DFT-HSE06 gives interstitial Ni in alpha-Al2O3 (R-3c) (charge +2, spin 1, about S6 symmetry, nucleus: Al with 6 O at 1.83 to 2.03 Å, 3.69 Å from the atom with the most spin, mean of 6 alike) (remark: the isotropic part lacks core polarization) a principal ²⁷Al hyperfine value (smallest in size) of 1.07 MHz, a principal ²⁷Al hyperfine value (middle in size) of 1.19 MHz and a principal ²⁷Al hyperfine value (largest in size) of 2.76 MHz.
DFT-HSE06 predicts that the complex formed by a gallium dopant on an aluminum site and an oxygen dopant on a nitrogen site in 2H-AlN (charge 0, spin 1/2, about Cs symmetry, nucleus: Al with 4 N at 1.89 to 1.90 Å, 5.34 Å from the atom with the most spin, mean of 2 alike) (remark: this charge is never the stable one; the isotropic part lacks core polarization) has a principal ²⁷Al hyperfine value (smallest in size) of 6.80 MHz, a principal ²⁷Al hyperfine value (middle in size) of 7.01 MHz and a principal ²⁷Al hyperfine value (largest in size) of 8.09 MHz.